First-principles data

| Crystal | Symmetry | System | Functional | Remark | Result | experimental value |
|---|---|---|---|---|---|---|
| Ba2SrPt3Sb3 | R32 | (10-10) surface, 4.5 Å film | optB88-vdW | doubtful | average DOS within approximately ±0.2 eV of the Fermi level 0.224 states/eV per atom | - |
| ferroelectric orthorhombic zirconia(100) | - | 5.3 Å thick layer | LDA | doubtful: it includes the strain energy of another functional's geometry | surface energy σ 1.5 J/m² | ZrO2 (monoclinic, P21/c): mean surface energy = 3.4 J/m² (surface enthalpy, anhydrous surface, averaged over facets, calorimetry on nanoparticles) |
| Sc5In2N7 | C2/m | neutral N vacancy (next to 1 In and 5 Sc), 42-atom cell, from the pure elements | PBE | - | defect formation enthalpy ΔH_f 2.7 eV | - |
| Mo₂S₃Se | - | 2D form | PBEsol | doubtful | conduction band minimum below the vacuum level 3.8 eV | - |
| Mn5Si3-type pentatitanium trisilicide | - | neutral vacant Ti site (Va_Ti) (15-fold site), 32-atom simulation cell | r²SCAN | - | average DOS within approximately ±0.4 eV of the Fermi level 0.657 states/eV per atom | - |
| In3AlGa2As3Sb3 | P31m | - | PET-OMat-S (machine-learned potential) | - | Hill shear modulus 21.03 GPa; Young's modulus (Voigt–Reuss–Hill average) 54.25 GPa; ω_max(Γ) of the simulation cell 272.0 cm-1; enthalpy of mixing ΔH_mix from the P3m1 end members InGaAsSb and InAlAsSb 0.694 meV per atom | - |
| rhombohedral Fe₂CoNi₃O₈ | R3̄m, #166 | - | PET-OMat-S (machine-learned potential) | - | Debye temperature Θ_D from the average sound velocity 540.5 K | - |
| MgGaN | P4/nmm | (100) surface, 4.8 Å film | PBE | doubtful: it includes the strain energy of another functional's geometry | surface energy σ 1.4 J/m² | - |
| trigonal GaAlP₂(112̄0) | P3m1, #156 | 11.5 Å thick layer | LDA | - | conduction band minimum below the vacuum level 4.1 eV | - |
| hexagonal molybdenum phosphide(112̄0) | - | 8.0 Å thick layer | LDA | - | average DOS within approximately ±0.2 eV of the Fermi level 0.942 states/eV per atom | - |
| rock-salt barium selenide(001) | Fm3̄m, #225 | 16.4 Å thick layer | PBEsol | - | mean nearest-neighbor separation 3.244 Å; film thickness (nucleus to nucleus) 13.09 Å; minimum interatomic distance 3.215 Å | - |
| orthorhombic NbTi₃O₈ | Cmmm, #65 | - | r²SCAN | - | unit-cell edge length a 6.569 Å; unit cell dimension b 6.619 Å; length of lattice vector c 5.973 Å | - |
| orthorhombic ZrTiSi₂(010) | Pmc2₁, #26 | 5.1 Å thick layer | LDA | - | average DOS within approximately ±0.2 eV of the Fermi level 1.169 states/eV per atom | - |
| quartz-type germanium dioxide(0001) | - | 19.0 Å thick layer | HSE06@PBE | - | conduction band minimum below the vacuum level 4.5 eV | - |
| hexagonal Rb₃B₂Ta₃O₁₂ | P6̄2m, #189 | - | PBEsol | - | formation energy per atom -2.7 eV per atom | - |
| NaCl-type silver chloride(110) | - | 3.9 Å thick layer | r²SCAN | - | theoretical energy band gap 2.3 eV | bulk AgCl (Fm-3m): band gap = 3.2 eV (indirect) |
| tetragonal LaOCl | P4/nmm | (100) surface, 8.1 Å film | PBEsol | - | surface energy σ 0.7 J/m² | - |
| rhombohedral Au₆CdZrSe₃S₃ | R3, #146 | - | PBE0@PBE | - | theoretical energy band gap 1.5 eV | - |
| MgZnSSe | P3m1 | - | RPBE | - | theoretical energy band gap 2.1 eV | - |
| trigonal CoAl₂ | P3̄m1, #164 | neutral Co on the Al site (Co_Al), 27-atom cell, Co-rich growth conditions | PET-OMat-S (machine-learned potential) | - | defect formation enthalpy ΔH_f -0.2 eV | - |
| Cd4ZnS3Se2 | Imm2 | (100) surface, 8.2 Å film | optB86b-vdW | - | ionization potential (IP) 6.0 eV | - |
| monoclinic WMoS₃Se | Cm, #8 | - | r2SCAN+D3(BJ) | - | mean interlayer distance 6.283 Å | - |
| rhombohedral InGaSe₂ | R3m, #160 | 2D form, 1L nanosheet | PET-MAD-S 1.6+D3(BJ) (machine-learned potential) | - | energy of cleavage 0.3 J/m² | - |
| orthorhombic TaVN₂(100) | Imm2, #44 | 8.6 Å thick layer | PBEsol | - | work function 4.0 eV | - |